DFT results

[RPBE//rev-vdW-DF2] Si2H6(ads) → SiH3SiH2(ads) + H(ads) over Si-precovered (14.4 per nm²) Ru/Si-terminated RuSi(110) of the CsCl type, simulation cell of 0.97 nm² in the surface plane (remark: the surface itself rearranges): transition-state energy relative to the separately adsorbed products = 1.28 eV
[DFT (r2SCAN)] wurtzite AlN, Al_i, spin magnetic moments of 0 and 1 μB in charge states +1 and 0, respectively (remark: this method missed its lab check): (+/0) donor level above the valence band = 4.46 eV, (+/0) donor level below the conduction band = 0.44 eV